First-principles data

Ca3Pt2Ga9 [C2/m], neutral Ca-on-Pt antisite, 28-atom cell, from the pure elements by PBEsol → ΔE_f 1.81 eV
In6Ga2PNAs6 [P1] by optPBE-vdW (remark: doubtful: it includes the strain energy of another functional's geometry) → excess enthalpy over a mechanical mixture of Cm In3GaNAs3 and Cm In3GaPAs3 5.918 meV atom⁻¹
iron metagermanate clinopyroxene [C2/c], (001) slab, d_slab = 7.5 Å by r²SCAN → net spin moment 0.80 μB per atom
MgBe7C4 [P-43m] by PBEsol → longitudinal wave velocity of the polycrystalline aggregate 12.29 km/s, polycrystalline transverse sound velocity 7.650 km/s, θ_D from the mean sound velocity 1283 K
Sc2I3 [C2/m] by HISS → calculated largest eigenvalue gap in the neighborhood of the Fermi level 0.841 eV, calculated ε(lowest unoccupied) − ε(highest occupied) 0.841 eV
HfNb5Pd4Al6 [Amm2] by r²SCAN → E_form -0.33 eV/atom
sodium hexafluorobismuthate (NaBiF6) [R-3], Li substitutional on Na, substituted fraction x = 1/4 by PBEsol+D3(BJ) (remark: doubtful: it includes the strain energy of another functional's geometry) → ΔE_sub 0.06 eV
BaCdOPo [P63mc], neutral vacant Po site, 32 atoms per supercell, pure elements as reference by r²SCAN → ΔE_f 2.05 eV